Simulation summary

Within DFT-PBEsol, the C_Si substitutional defect at the (011) twin boundary in C54-type TiSi$_2$ (1.13 nm² of boundary area per solute atom, cell axes in order of increasing length a, b, c) (remark: not checked against measurements) is found to have a segregation energy from its most stable form, off the lattice sites beside an empty Si site, in bulk TiSi2 (negative if bound) (most stable site) of -0.78 eV.
Nb-doped Ru(0001) (one substitutional dopant, site 2.1 Å below the surface) was studied in rev-vdW-DF2, where its Nb height above the topmost atoms of the clean surface equals -2.00 angstrom, its off-center displacement of Nb equals 0.06 angstrom, its nearest Nb–Ru separation equals 2.60 angstrom, its atoms-in-molecules (AIM) charge of niobium equals 1.24 e and its maximum atomic displacement d$_{max}$ in the host equals 0.07 angstrom.
Within rev-vdW-DF2, the reaction SiH2Cl2* → SiHCl2* + H* on Si-terminated IrSi(011) (axes b < a < c) precovered with 19.1 Ir per nm² (1.57 nm² cell) (remark: this method missed its lab check on clean surfaces' barriers; an adsorbed state may be short-lived; the saddle is mainly another motion than the bond's breaking) is found to have a reverse E$_a$ relative to isolated adsorbed products of 2.08 eV.
Within r²SCAN-D4//ωB97X-D3(BJ), the gas-phase dissociative ionization e⁻ + WCl5(OSiMe3) → WCl4(OSiMe3)⁺ + Cl + 2 e⁻ (remark: not checked against measurements) is found to have a thermochemical threshold at 0 K of 10.09 eV.
gaseous SnMeI2 (name: diiodo(methyl)tin) was studied in binary-encounter-Bethe (BEB) theory on G0W0 levels//ωB97X-D3(BJ) (remark: not checked against measurements), where its energy of the electron-impact ionisation cross-section maximum equals 54 eV.
Within DFT-r2SCAN, a Zn atom (bonded to 4 O; 3.51 Å from the defect) at an O vacancy holding two H (charge 0; as two H on metals; the missing O was bonded to 1 In and 3 Zn; nearest metals Zn at 1.8 Å, In at 1.9 Å, Zn at 2.0 Å, Zn at 3.2 Å and Zn at 3.2 Å) in amorphous InGaZnO4 of low density (4.75 g/cm³) (remark: not checked against measurements; a learned potential made the glass; includes a lasting rearrangement of the glass; with the core hole its sign may differ) is found to have a Zn 1s binding energy shift in the initial-state approximation, relative to the Zn mean in the pristine film of -0.23 eV and an initial-state ΔBE(Zn 1s) vs. the same atom without the defect of -0.03 eV.
gaseous SiH3(dmae) (name: (2-dimethylaminoethoxy)silane) was studied in G0W0@ωB97X-D3(BJ)//ωB97X-D3(BJ), where its electron binding energy of occupied level 13, numbered downward from the highest with degenerate levels taken together equals 16.9 eV, its electron binding energy of occupied level 14, numbered downward from the highest with degenerate levels taken together equals 17.8 eV and its electron binding energy of occupied level 15, numbered downward from the highest with degenerate levels taken together equals 19.7 eV.
Within HSE06-D3(BJ)//r²SCAN+rVV10, the etch step *Ge + *OH + HCl(g) → *Ge-Cl + H2O(g) (HCl turning OH into H2O; once the site has reacted with 1 HCl) on bare rutile GeO2(110) (1.07 nm² cell) (remark: not checked against measurements; a better way to the gas may need less; sensitive to the slab's thickness) is found to have a maximum energy increase from any state to any later state along the reaction path, counting desorption of 2.07 eV.
Within rev-vdW-DF2, MoH2Cp2 adsorbed on Si-terminated tetragonal MoSi2(112) precovered with 4.8 I per nm² (in-plane cell area 1.65 nm²) (remark: this method missed its lab check on clean surfaces; the surface itself rearranges; the layer rearranges into a higher form than its reference, and a lower one may exist; an adsorbed state may be short-lived) is found to have a ΔΔE_ads vs. clean surface (positive = weaker binding) of 0.49 eV.
Within harmonic transition-state theory on r²SCAN+rVV10//rev-vdW-DF2, the reaction RhCl(PF3)2* → RhCl(PF3)* + PF3* on Rh(211) precovered with 7.9 O per nm² (1.78 nm² cell) (remark: the same calculation in rev-vdW-DF2 missed its lab check on clean surfaces' barriers; the barrier may be far too high, as the path may not begin at the reactant's lowest pose; the layer rearranges into a higher form than its reference, and a lower one may exist; the slab's lower magnetic state isn't used; may be too fast, as any rise to the separated fragments isn't counted) is found to have a log10 of the probability of reaction per impinging gas molecule at 300 °C, provided the layer does not block it of 0.0.
The reaction Zr* + 4 F* + 2 HBr(g) → Zr vacancy + ZrF2Br2(g) + 2 HF(g) at a top Zr atom (originally bonded to 6 F) on amorphous ZrF4 (1.39 nm² cell) was studied in r²SCAN+rVV10 (remark: this method missed its lab check on which materials etch; one site of one small amorphous model), where its overall reaction energy per removed atom equals 3.33 eV.
Within DFT-HSE06, H interstitial in amorphous Sn-Zn-O (Sn:Zn = 1:1) (155-atom supercell, sample 1, E$_F$ at the CBM, referenced to ½H$_2$) (remark: a learned potential made the glass; not checked against measurements) is found to have a formation energy at the most stable site in charge state +1 of -1.37 eV and a defect formation energy at the lowest-energy site (q = -1, only the hydride counted for q = -1) of 0.87 eV.
oxygen-vacancy–nitrogen complex near the interface of an amorphous Al$_2$O$_3$ film on amorphous In$_3$GaZn$_2$O$_8$ (at a depth of 2.6 Å in amorphous In$_3$GaZn$_2$O$_8$ from interface 1) was studied in DFT-HSE06 (remark: one site in one model; the defect moves or rebonds away from this site), where its net spin moment, q = +4 equals 1 μB, its length of the shortest bond formed by the N atom, with O, charge state +4 equals 1.320 angstrom, its IAO-based partial atomic charge on N at total charge +4 equals 0.11 e and its largest atomic Hirshfeld spin population, on N, charge state +4 equals 0.46 μB.
Nb_3 cluster on clean NiSi(010), Miller index in the Pnma setting (b = shortest axis) (lowest-energy motif found, surface reactions not excluded) was studied in r²SCAN+rVV10 (remark: this method missed its lab check; may include a change of the surface itself; it reacts with the surface, and a lower structure may well be missing; the thin slab distorts; the surface is metastable, as it has a lower form), where its binding energy per atom relative to isolated adatoms (positive = bound) equals 0.39 eV, its energy per atom relative to the bulk metal equals -0.23 eV and its per-atom atomization energy of the supported cluster, to free atoms and the bare surface equals 6.99 eV.
Within DFT-r2SCAN, an O atom (bonded to 2 In and 2 Zn; 2.62 Å from the defect) at an O vacancy with one H 2.2 Å away (charge -1; as H on metal; the missing O was bonded to 3 In and 1 Ga; the metals nearest to the vacant site are Ga at 1.6 Å, In at 2.2 Å, In at 2.5 Å, In at 2.5 Å and Ga at 3.4 Å) in non-crystalline In–Ga–Zn oxide with [In]:[Ga]:[Zn] = 2:1:2 (remark: such values missed their lab check; a learned potential made the glass; it may ionize in a larger cell; metals trap two of the electrons, and in HSE06 such forms are almost never as stable as charge +1) is found to have a ¹⁷O NMR quadrupolar coupling parameter C_Q of 2.24 MHz and a quadrupolar asymmetry of 0.30.
The etch reaction MgO(s) + 2 HCl(g) + N2H4(g) → MgCl2(N2H4)(g) + H2O(g) of bulk crystalline MgO (Fm-3m) was studied in RPBE//r²SCAN+rVV10 (remark: only r2SCAN+rVV10 has a lab check's verdict), where its overall reaction energy per removed atom equals -0.48 eV.
gaseous WCl5(SH) (name: pentachloro(sulfanyl)tungsten) was studied in binary-encounter-Bethe (BEB) theory on G0W0 levels//ωB97X-D3(BJ) (remark: not checked against measurements), where its Maxwellian electron-impact ionization rate coefficient at T$_e$ = 2 eV equals 5.9e-16 m³/s, its Maxwellian electron-impact ionization rate coefficient at T$_e$ = 3 eV equals 5.4e-15 m³/s, its Maxwellian electron-impact ionization rate coefficient at T$_e$ = 5 eV equals 3.7e-14 m³/s and its Maxwellian electron-impact ionization rate coefficient at T$_e$ = 10 eV equals 1.9e-13 m³/s.
Within rev-vdW-DF2, an ordered monolayer of the amine C8H19N (R-NH2 → RNH2*, R = octyl) on clean Pd(111) (surface density 4.36 molecules per nm², 2 in each cell) (remark: this kind of calculation missed its lab check; r2SCAN+rVV10's magnetism here may be an artefact; such changes were mostly too negative) is found to have a work function change upon coating of -2.94 eV.
A substitutional Mn impurity at the N site in hexagonal niobium(III) nitride (NbN) (P-6m2, No. 187) (element-rich limits at μ$_i$ = μ$_i$(pure element) or where a vacancy formation energy reaches zero, other compounds neglected) was studied in PBEsol on r²SCAN geometries (remark: not checked against measurements), where its heat of solution of bulk manganese at the Nb-rich limit equals 4.65 eV and its heat of solution of bulk manganese at the N-rich limit equals 7.31 eV.
Within DFT-r2SCAN, Ti_i at the Lomer dislocation in cubic germanium (Ge) (Fd-3m, No. 227) (Burgers vector 1/2⟨110⟩, line along ⟨110⟩, glide plane (001), core structure: 5/7 ring, one defect per 16.1 Å of line) (remark: this method missed its lab check in Si; may be much too strong, as the cell's other dislocations add to the shear; the crystal between the cell's cores is strongly sheared) is found to have a binding energy to the dislocation in charge state +1 (positive = attractive) of 0.67 eV.
Within DFT-r2SCAN, a substitutional Si impurity at the Al site in cubic gold dialuminide (AuAl$_2$) (Fm-3m, No. 225) (remark: not checked against measurements) is found to have a solution energy of Si relative to bulk Si and bulk Al of 0.93 eV.
Within DFT-PBEsol, Mg diffusion in bulk bcc Mo (remark: the same calculation in r2SCAN missed its lab check) is found to have an activation energy for diffusion (including any defect formation energy) of 4.15 eV.
Within r²SCAN on HSE06 geometries, a S–Cu defect pair (S$_{O}$–Cu$_{Zn}$) in wurtzite zinc monoxide (P6$_3$mc, No. 186) (charge +2, spin 1/2, about C1 symmetry, nucleus: O with 1 S at 1.65 Å and 2 Zn at 2.06 to 2.07 Å, 2.7 Å from the atom with the most spin) (remark: in a test radical the isotropic part was over 25% off the all-electron value) is found to have an isotropic hyperfine parameter a for ¹⁷O of -2.57 MHz and an A$_{dip}$(¹⁷O) (A∥ = A$_{iso}$ + 2A_dip) of -6.51 MHz.
Within DFT-r2SCAN, W migration by the vacancy mechanism in NiSi2 (Fm-3m) (on Ni's site, paired with a vacancy of Ni, rich limits set by the pure elements or spontaneous vacancies, ignoring other compounds) (remark: this method missed its lab check; diffusion in real samples may be far faster) is found to have an activation energy for diffusion including vacancy formation in the nickel-rich limit of 5.30 eV and an activation energy for diffusion including vacancy formation in the silicon-rich limit of 4.96 eV.
the protonolysis reaction Ti(CH$_3$)Cl$_3$(g) + HI(g) → TiCl$_3$I(g) + CH$_4$(g) was studied in r²SCAN-D4//ωB97X-D3(BJ) (remark: the same calculation in ωB97M-V missed its lab check on transition metals' reaction enthalpies), where its enthalpy of reaction at 298 K equals -156.9 kJ/mol.
Within HSE06 ΔSCF on r²SCAN+rVV10 geometries, a Cl atom (in Cl3Ti; bonded to Ti, and to Zr of the surface; Cl-Ti 2.38 Å, Cl-surface Zr 2.76 Å) of the adsorbed product of the step O-H* + TiCl4 → O-TiCl3* + HCl on hydroxylated m-ZrO$_2$(-111) at a bridging OH coverage of 4.5 nm⁻² (areal coverage of 0.75 per square nanometer) (remark: not checked against measurements; the product may have lower forms) is found to have a Cl 2p3/2 core-level shift (CLS) from the line of Cl bound to Ti in gas-phase TiCl$_4$ of -2.66 eV.
The band of the antisymmetric N-C stretch of CH3 bonded to N (the higher in wavenumber of 2 such; 2 modes per cell) at the reacting site after the step N-H* + Hf(NMe2)4 → N-Hf(NMe2)3* + HNMe2 on (10-10) surface of AlN with one NH$_2$ group bonded to each outermost aluminum and one hydrogen atom to each outermost nitrogen (in-plane cell area of 0.9 nm²) was studied in r²SCAN+rVV10 (remark: noisy force constants; the product may have lower forms), where its k$_∥$ (Cartesian, interatomic, along the bond) equals 20.4 eV/Å².
Within rev-vdW-DF2, CpH adsorbed on Al/Ru-terminated RuAl(110) is found to have a ΔZPVE on adsorption of 0.03 eV, a net adsorbate charge (Bader partitioning of the electron density) of -0.54 e, an adsorption-induced work function shift Δφ for a surface area of 1.01 nm² per adsorbate of -0.61 eV and a maximum harmonic vibrational wavenumber of the adsorbate of 3075 cm^-1.
An ordered alloy with Mn on 1 of 8 Ga sites in GaAs (F-43m) (neutral Ga7MnAs8 cell of symmetry F-43m, in shear on (111) along [11-2], other stresses relaxed) was studied in DFT-r2SCAN (remark: on a k-mesh that may miss the band edges), where its calculated HOMO–LUMO gap under 35% shear strain (zero if the impurity introduces free carriers) equals 0.00 eV, its calculated HOMO–LUMO gap under 35.9% shear strain (zero if the impurity introduces free carriers) equals 0.00 eV, its calculated HOMO–LUMO gap under 36.8% shear strain (zero if the impurity introduces free carriers) equals 0.00 eV and its calculated HOMO–LUMO gap under 38.5% shear strain (zero if the impurity introduces free carriers) equals 0.00 eV.
Within PBE0-D3(BJ) on r²SCAN+rVV10 geometries, the reaction Nb-O + HBr → Nb-Br + H-O of one molecule with one Nb-O bond in vitreous Nb$_2$O$_5$ (one representative site, d(Nb–O) = 1.94 Å, ∠Nb–O–Nb = 166°, attacked Nb bound to 7 O, leaving O to 2 Nb) (remark: a learned potential made the glass) is found to have a calculated Γ-point band gap of the cell before the molecule is introduced of 4.86 eV and a calculated cell bandgap at the Γ point with the molecule adjacent, prior to reaction of 4.50 eV.
Within LAK on r²SCAN geometries, an O atom (bonded to 1 In and 2 Zn; 3.73 Å from the defect) at an O vacancy holding two H (charge +2; as one H on metal and a hydroxyl; the missing O was bonded to 2 In and 2 Zn; nearest metals In at 2.1 Å, Zn at 2.1 Å, Zn at 2.4 Å, In at 2.8 Å and Zn at 3.0 Å) in amorphous In-Zn-O with In:Zn = 1:2 (remark: such values missed their lab check; a learned potential made the glass) is found to have a ¹⁷O NMR quadrupolar coupling parameter C_Q of -2.80 MHz.
A freestanding 2.9 nm thick membrane with (100) surface orientation, made of cubic tantalum(IV) carbide (TaC) (Fm-3m, No. 225) (13 atomic layers thick, [001] transport direction, T = 300 K) was studied in RPBE on rescaled r²SCAN geometries (remark: not checked against measurements), where its width-normalised Sharvin conductance G$_{Sh}$/W equals 33.9 G₀/nm, its Sharvin conductance per unit cross section G$_{Sh}$/A equals 0.898 ×10¹⁵ S/m², its ballistic conductance per area normalized to the bulk value equals 0.967 and its fraction of bulk conductivity at the same constant scattering time equals 0.885.